Relaxed structures from a DFT study of atomic F adsorbed on Al-terminated Al3Ta(110) precovered with 17.2 F per nm²

They can include metastable forms and reference structures, such as a clean host or a free molecule. Learned potentials proposed many of the starting structures, and made any amorphous part.

A slab (Al66F25Ta18), relaxed in rev-vdW-DF2 with the first 48 atoms held:
109
Lattice="10.8783 0 0 -2.7196 12.8247 0 0 0 25" pbc="T T F"
Al 1.36 2.138 6
Al 4.079 2.138 6
Al 6.799 2.138 6
Al 9.518 2.138 6
Al -1.36 6.412 6
Al 1.36 6.412 6
Al 4.079 6.412 6
Al 6.799 6.412 6
Al -1.36 10.687 6
Al 1.36 10.687 6
Al 4.079 10.687 6
Al 6.799 10.687 6
Al 0 0 7.36
Ta 2.72 0 7.36
Al 5.439 0 7.36
Ta 8.159 0 7.36
Ta 0 4.275 7.36
Al 2.72 4.275 7.36
Ta 5.439 4.275 7.36
Al 8.159 4.275 7.36
Al 0 8.55 7.36
Ta 2.72 8.55 7.36
Al 5.439 8.55 7.36
Ta 8.159 8.55 7.36
Al 1.36 2.138 8.72
Al 4.079 2.138 8.72
Al 6.799 2.138 8.72
Al 9.518 2.138 8.72
Al -1.36 6.412 8.72
Al 1.36 6.412 8.72
Al 4.079 6.412 8.72
Al 6.799 6.412 8.72
Al -1.36 10.687 8.72
Al 1.36 10.687 8.72
Al 4.079 10.687 8.72
Al 6.799 10.687 8.72
Ta 0 0 10.079
Al 2.72 0 10.079
Ta 5.439 0 10.079
Al 8.159 0 10.079
Al 0 4.275 10.079
Ta 2.72 4.275 10.079
Al 5.439 4.275 10.079
Ta 8.159 4.275 10.079
Ta 0 8.55 10.079
Al 2.72 8.55 10.079
Ta 5.439 8.55 10.079
Al 8.159 8.55 10.079
Al 1.214 2.145 11.354
Al 4.243 2.096 11.35
Al 6.836 2.148 11.422
Al 1.351 6.388 11.387
Al 9.5 2.164 11.542
Al -1.32 6.409 11.514
Al 4.098 6.368 11.491
Al 6.828 6.387 11.489
Al 1.378 10.709 11.549
Al -1.363 10.748 11.598
Al 4.071 10.684 11.631
Al 6.814 10.683 11.596
Ta 8.169 0.079 12.719
Ta 2.661 0.351 12.746
Ta 0.009 4.301 12.665
Ta 5.515 4.277 12.717
Ta 2.734 8.413 12.703
Ta 8.23 8.432 12.743
Al 8.184 4.26 12.768
Al 2.802 3.414 12.912
Al 8.112 12.737 12.906
Al 5.464 8.662 12.964
Al 0.01 8.843 12.952
Al 2.736 12.739 13
F 1.771 4.588 14.014
Al 6.918 2.09 14.119
F 4.047 3.81 14.216
F 1.568 7.056 14.182
F 0.002 2.961 14.448
F -0.425 5.515 14.525
Al 6.894 6.794 14.52
F 2.442 11.636 14.51
F 6.002 5.24 14.59
F 5.408 9.605 14.562
Al 1.163 1.613 14.667
Al 0.256 11.65 14.929
Al 3.832 1.39 14.965
Al 8.372 9.874 14.988
Al 9.153 1.011 15.071
Al -1.355 7.307 15.053
Al 3.886 7.465 15.076
Al 2.701 9.895 15.09
Al 5.466 11.37 15.064
F 5.471 1.981 15.407
Al 1.223 5.792 15.457
F 8.129 2.429 15.556
F -1.317 11.117 15.643
F 8.17 6.275 15.749
F 2.446 2.252 15.841
F 3.042 6.061 15.794
F 5.54 7.294 15.769
F 1.064 10.239 15.823
F -0.093 1.055 15.896
F 7.059 10.71 15.868
F 4.02 10.834 16.044
F 0.106 7.118 16.142
F 3.649 0.021 16.198
F 8.988 8.687 16.225
F 3.12 8.541 16.318
F 5.754 12.746 16.334
F 1.026 4.644 16.645

A slab (Al66F25Ta18), relaxed in rev-vdW-DF2 with the first 48 atoms held:
109
Lattice="10.8783 0 0 -2.7196 12.8247 0 0 0 25" pbc="T T F"
Al 1.36 2.138 6
Al 4.079 2.138 6
Al 6.799 2.138 6
Al 9.518 2.138 6
Al -1.36 6.412 6
Al 1.36 6.412 6
Al 4.079 6.412 6
Al 6.799 6.412 6
Al -1.36 10.687 6
Al 1.36 10.687 6
Al 4.079 10.687 6
Al 6.799 10.687 6
Al 0 0 7.36
Ta 2.72 0 7.36
Al 5.439 0 7.36
Ta 8.159 0 7.36
Ta 0 4.275 7.36
Al 2.72 4.275 7.36
Ta 5.439 4.275 7.36
Al 8.159 4.275 7.36
Al 0 8.55 7.36
Ta 2.72 8.55 7.36
Al 5.439 8.55 7.36
Ta 8.159 8.55 7.36
Al 1.36 2.138 8.72
Al 4.079 2.138 8.72
Al 6.799 2.138 8.72
Al 9.518 2.138 8.72
Al -1.36 6.412 8.72
Al 1.36 6.412 8.72
Al 4.079 6.412 8.72
Al 6.799 6.412 8.72
Al -1.36 10.687 8.72
Al 1.36 10.687 8.72
Al 4.079 10.687 8.72
Al 6.799 10.687 8.72
Ta 0 0 10.079
Al 2.72 0 10.079
Ta 5.439 0 10.079
Al 8.159 0 10.079
Al 0 4.275 10.079
Ta 2.72 4.275 10.079
Al 5.439 4.275 10.079
Ta 8.159 4.275 10.079
Ta 0 8.55 10.079
Al 2.72 8.55 10.079
Ta 5.439 8.55 10.079
Al 8.159 8.55 10.079
Al 3.939 6.403 11.343
Al 1.333 2.117 11.441
Al 9.476 2.096 11.429
Al 6.801 6.437 11.35
Al 4.07 10.659 11.414
Al 9.499 6.376 11.542
Al -1.344 10.657 11.542
Al 1.368 10.741 11.469
Al 6.791 10.658 11.489
Al 4.085 2.177 11.561
Al 1.304 6.404 11.632
Al 6.819 2.22 11.681
Ta 2.758 8.561 12.626
Ta 5.45 12.737 12.642
Ta 2.759 0.045 12.683
Ta -0.05 4.147 12.684
Ta 5.44 4.513 12.743
Ta 8.154 8.53 12.697
Al 10.734 0.045 12.813
Al 2.526 4.225 12.83
Al 5.513 0.176 12.984
Al 8.071 4.628 12.964
Al 5.246 7.894 12.964
Al -0.049 8.362 12.977
Al 4.053 10.587 14.036
F 8.999 3.487 14.113
F 3.639 4.583 14.148
F 6.475 8.514 14.122
F 1.097 9.473 14.084
F -1.657 12.788 14.135
Al 8.692 1.529 14.734
F 0.077 7.385 14.693
Al 1.02 11.314 14.702
F 5.585 1.095 14.803
Al 0.834 2.839 14.89
Al -1.865 9.861 14.87
Al 6.286 11.694 14.943
Al 3.64 1.213 15.034
Al 5.948 3.024 15.018
Al 0.528 5.524 14.978
Al 8.964 7.142 14.992
Al 6.023 5.767 15.057
Al 3.181 7.551 15.161
F 2.693 11 15.237
F 10.291 1.962 15.539
F 5.179 10.405 15.521
F -0.444 10.673 15.591
F 7.771 10.909 15.645
F 2.033 1.819 15.708
F 2.046 6.199 15.668
F 7.476 2.395 15.771
F 7.391 6.631 15.8
F 4.687 6.7 15.823
F 4.341 2.669 15.874
F -1.078 5.813 15.912
F 1 12.636 16.133
F 8.781 0.135 16.156
F 0.817 4.098 16.178
F 9.062 8.555 16.173
F 6.053 4.436 16.267
F 2.858 8.592 16.438

A slab (Al66F25Ta18), relaxed in rev-vdW-DF2 with the first 48 atoms held:
109
Lattice="10.8783 0 0 -2.7196 12.8247 0 0 0 25" pbc="T T F"
Al 1.36 2.138 6
Al 4.079 2.138 6
Al 6.799 2.138 6
Al 9.518 2.138 6
Al -1.36 6.412 6
Al 1.36 6.412 6
Al 4.079 6.412 6
Al 6.799 6.412 6
Al -1.36 10.687 6
Al 1.36 10.687 6
Al 4.079 10.687 6
Al 6.799 10.687 6
Al 0 0 7.36
Ta 2.72 0 7.36
Al 5.439 0 7.36
Ta 8.159 0 7.36
Ta 0 4.275 7.36
Al 2.72 4.275 7.36
Ta 5.439 4.275 7.36
Al 8.159 4.275 7.36
Al 0 8.55 7.36
Ta 2.72 8.55 7.36
Al 5.439 8.55 7.36
Ta 8.159 8.55 7.36
Al 1.36 2.138 8.72
Al 4.079 2.138 8.72
Al 6.799 2.138 8.72
Al 9.518 2.138 8.72
Al -1.36 6.412 8.72
Al 1.36 6.412 8.72
Al 4.079 6.412 8.72
Al 6.799 6.412 8.72
Al -1.36 10.687 8.72
Al 1.36 10.687 8.72
Al 4.079 10.687 8.72
Al 6.799 10.687 8.72
Ta 0 0 10.079
Al 2.72 0 10.079
Ta 5.439 0 10.079
Al 8.159 0 10.079
Al 0 4.275 10.079
Ta 2.72 4.275 10.079
Al 5.439 4.275 10.079
Ta 8.159 4.275 10.079
Ta 0 8.55 10.079
Al 2.72 8.55 10.079
Ta 5.439 8.55 10.079
Al 8.159 8.55 10.079
Al 1.337 2.122 11.403
Al -1.457 10.724 11.443
Al 6.774 2.118 11.546
Al 9.52 2.149 11.499
Al -1.354 6.419 11.474
Al 1.384 6.405 11.467
Al 4.107 6.444 11.47
Al 6.833 6.408 11.469
Al 1.362 10.741 11.454
Al 4.058 10.705 11.515
Al 4.064 2.141 11.6
Al 6.767 10.667 11.568
Ta 5.492 4.332 12.713
Ta -0.009 4.355 12.695
Ta 2.687 8.546 12.658
Ta 8.187 8.522 12.723
Al -0.046 8.96 12.742
Ta -0.073 12.797 12.706
Al 10.865 0.055 12.809
Al 2.616 4.192 12.815
Ta 5.459 12.807 12.79
Al 5.43 -0.001 12.945
Al 8.158 4.238 12.866
Al 5.306 8.88 13.113
Al 1.382 2.138 14.095
F 0.798 8.006 14.141
F 6.608 7.984 14.075
F 8.478 1.854 14.213
F 3.656 4.734 14.28
Al 3.838 6.709 14.252
Al 0.961 6.163 14.425
F 9.051 7.35 14.352
F 8.358 9.892 14.539
Al -1.212 11.123 14.508
F 2.308 9.92 14.629
F 4.954 9.65 14.787
Al 9.341 5.613 14.913
Al 4.511 11.362 14.881
Al 3.573 0.705 15.047
Al 6.052 2.888 14.971
Al 6.284 5.597 14.956
F 0.006 2.297 15.315
Al 6.956 12.327 15.262
F 2.41 6.492 15.433
F 5.014 6.688 15.646
F -0.1 10.228 15.642
F 4.998 1.64 15.726
F 2.462 2.007 15.666
Al 9.13 2.452 15.707
F 7.769 5.951 15.857
F -0.156 6.269 15.897
F -2.287 11.946 15.875
F 5.71 4.29 16.138
Al 1.638 10.608 16.117
F 7.389 2.495 16.202
F 9.374 4.091 16.225
F 5.889 11.334 16.25
F 3.307 11.45 16.189
F 1.015 12.314 16.4
F 9.368 0.876 16.482
F 1.755 9.675 17.475

A slab (Al66F25Ta18), relaxed in rev-vdW-DF2 with the first 48 atoms held:
109
Lattice="10.8783 0 0 -2.7196 12.8247 0 0 0 25" pbc="T T F"
Al 1.36 2.138 6
Al 4.079 2.138 6
Al 6.799 2.138 6
Al 9.518 2.138 6
Al -1.36 6.412 6
Al 1.36 6.412 6
Al 4.079 6.412 6
Al 6.799 6.412 6
Al -1.36 10.687 6
Al 1.36 10.687 6
Al 4.079 10.687 6
Al 6.799 10.687 6
Al 0 0 7.36
Ta 2.72 0 7.36
Al 5.439 0 7.36
Ta 8.159 0 7.36
Ta 0 4.275 7.36
Al 2.72 4.275 7.36
Ta 5.439 4.275 7.36
Al 8.159 4.275 7.36
Al 0 8.55 7.36
Ta 2.72 8.55 7.36
Al 5.439 8.55 7.36
Ta 8.159 8.55 7.36
Al 1.36 2.138 8.72
Al 4.079 2.138 8.72
Al 6.799 2.138 8.72
Al 9.518 2.138 8.72
Al -1.36 6.412 8.72
Al 1.36 6.412 8.72
Al 4.079 6.412 8.72
Al 6.799 6.412 8.72
Al -1.36 10.687 8.72
Al 1.36 10.687 8.72
Al 4.079 10.687 8.72
Al 6.799 10.687 8.72
Ta 0 0 10.079
Al 2.72 0 10.079
Ta 5.439 0 10.079
Al 8.159 0 10.079
Al 0 4.275 10.079
Ta 2.72 4.275 10.079
Al 5.439 4.275 10.079
Ta 8.159 4.275 10.079
Ta 0 8.55 10.079
Al 2.72 8.55 10.079
Ta 5.439 8.55 10.079
Al 8.159 8.55 10.079
Al 3.939 6.362 11.329
Al 6.836 6.442 11.301
Al 9.492 2.159 11.427
Al 1.334 10.66 11.421
Al 1.39 2.163 11.488
Al -1.354 6.382 11.486
Al 6.777 10.684 11.517
Al 6.81 2.238 11.606
Al 1.321 6.371 11.642
Al -1.383 10.627 11.552
Al 4.099 10.611 11.564
Al 4.079 2.216 11.674
Ta 8.165 0.005 12.629
Ta 0.003 12.799 12.639
Ta 0.037 4.195 12.713
Ta 5.566 4.522 12.681
Ta 2.731 8.531 12.667
Ta 8.064 8.494 12.684
Al 10.754 0.153 12.79
Al 2.604 12.705 12.777
Al 8.184 4.726 13.047
Al -0.128 8.298 12.966
Al 2.804 4.386 13.087
Al 5.208 7.629 13.057
F 6.346 8.561 14.119
F 1.024 9.398 14.071
F 6.454 0.057 14.152
F 9.155 3.411 14.174
F -1.709 12.775 14.163
F -0.186 7.394 14.649
Al 8.974 1.581 14.708
Al 0.862 11.256 14.694
Al 3.563 1.178 14.825
Al 6.08 3.054 14.796
F 2.907 5.186 14.781
Al 3.707 9.742 14.823
Al 6.298 11.616 14.825
Al 0.974 3.018 14.936
Al -1.948 9.755 14.875
Al 8.659 7.068 15.012
Al 0.315 5.611 15.137
Al 5.76 5.62 15.134
Al 3.016 7.054 15.097
F 2.443 10.883 15.482
F -0.333 1.938 15.578
F 4.975 1.896 15.631
F 7.518 2.242 15.558
F -0.522 10.522 15.637
F 5.092 10.53 15.643
F 7.703 10.832 15.638
F 2.351 2.189 15.724
F 7.116 6.562 15.857
F 8.878 0.139 16.002
F 9.582 5.841 16.009
F 0.749 12.642 16.005
F 4.504 6.495 16.07
F 1.54 6.625 16.091
F 8.836 8.48 16.197
F 3.279 8.605 16.166
F 0.737 4.197 16.295
F 5.987 4.217 16.264

A slab (Al66F24Ta18), relaxed in rev-vdW-DF2 with the first 48 atoms held:
108
Lattice="10.8783 0 0 -2.7196 12.8247 0 0 0 25" pbc="T T F"
Al 1.36 2.138 6
Al 4.079 2.138 6
Al 6.799 2.138 6
Al 9.518 2.138 6
Al -1.36 6.412 6
Al 1.36 6.412 6
Al 4.079 6.412 6
Al 6.799 6.412 6
Al -1.36 10.687 6
Al 1.36 10.687 6
Al 4.079 10.687 6
Al 6.799 10.687 6
Al 0 0 7.36
Ta 2.72 0 7.36
Al 5.439 0 7.36
Ta 8.159 0 7.36
Ta 0 4.275 7.36
Al 2.72 4.275 7.36
Ta 5.439 4.275 7.36
Al 8.159 4.275 7.36
Al 0 8.55 7.36
Ta 2.72 8.55 7.36
Al 5.439 8.55 7.36
Ta 8.159 8.55 7.36
Al 1.36 2.138 8.72
Al 4.079 2.138 8.72
Al 6.799 2.138 8.72
Al 9.518 2.138 8.72
Al -1.36 6.412 8.72
Al 1.36 6.412 8.72
Al 4.079 6.412 8.72
Al 6.799 6.412 8.72
Al -1.36 10.687 8.72
Al 1.36 10.687 8.72
Al 4.079 10.687 8.72
Al 6.799 10.687 8.72
Ta 0 0 10.079
Al 2.72 0 10.079
Ta 5.439 0 10.079
Al 8.159 0 10.079
Al 0 4.275 10.079
Ta 2.72 4.275 10.079
Al 5.439 4.275 10.079
Ta 8.159 4.275 10.079
Ta 0 8.55 10.079
Al 2.72 8.55 10.079
Ta 5.439 8.55 10.079
Al 8.159 8.55 10.079
Al 4.246 2.079 11.388
Al 6.828 2.137 11.426
Al 1.228 2.151 11.382
Al 1.341 6.379 11.369
Al -1.33 6.404 11.518
Al 4.089 6.35 11.469
Al 6.828 6.371 11.477
Al 1.376 10.743 11.547
Al 9.508 2.169 11.552
Al -1.378 10.742 11.606
Al 4.075 10.68 11.634
Al 6.791 10.654 11.632
Ta 8.148 0.052 12.711
Ta 0.007 4.311 12.689
Ta 5.522 4.279 12.724
Ta 2.728 8.433 12.657
Ta 8.177 8.419 12.735
Ta 2.672 0.318 12.775
Al 8.181 4.259 12.798
Al 5.422 8.491 12.822
Al 2.815 3.499 12.897
Al -0.032 8.78 12.892
Al 8.104 12.741 12.88
Al 2.718 12.6 13.175
F 1.589 6.97 13.942
Al 6.9 2.081 14.123
F 1.808 4.597 14.063
F 4.062 3.769 14.243
F -0.021 3.031 14.489
Al 1.11 1.674 14.628
F 5.913 5.377 14.574
F -0.41 5.559 14.569
Al 6.844 6.89 14.586
Al 2.027 9.854 14.762
Al 5.478 11.237 14.843
Al 8.357 9.796 14.945
F 2.716 11.493 14.903
Al 3.802 1.427 14.969
Al -1.325 7.245 14.992
Al -0.15 11.862 15.016
Al 9.076 0.899 15.094
Al 3.968 8.109 15.232
F 5.449 1.946 15.437
Al 1.407 5.963 15.416
F 8.084 2.306 15.626
F 4.632 9.879 15.627
F 3.141 6.526 15.741
F 0.583 10.356 15.688
F 6.919 10.454 15.716
F -1.676 11.26 15.709
F 2.387 2.32 15.796
F 8.159 6.299 15.751
F 5.577 7.511 15.844
F -0.166 1.054 15.868
F 0.228 7.269 16.001
F 3.468 0.087 16.249
F -1.833 8.677 16.18
F 2.588 8.891 16.228
F 5.649 12.506 16.248
F 1.274 4.879 16.668
